First-principles data

Formula; Space group; Case; Theory; Volume per atom [Å^3/atom]
SrAg2S2; I41/amd; under uniaxial strain of +0.75% in the [100] direction; DFT-PBEsol; 23.0
Ti3Ru2Ga3; P-62m; -; optPBE-vdW; 16.0
SnHgZnTe3; I4mm; under 1 GPa pressure; DFT-PBEsol; 26.3
Na2Pt4SeS5; Cm; -; DFT-HSE06; 21.2
Pb6SSe4Te; P3m1; (0001) plane strained biaxially by -1.2%; DFT-r2SCAN; 29.5
HfTiVS6; P312; -; r2SCAN+D3(BJ); 19.6
Os3Ge; P63/mmc; -; DFT-r2SCAN; 14.2
La2Pt2SiGe3; Amm2; under uniaxial strain of -3% in the [001] direction; DFT-r2SCAN; 20.6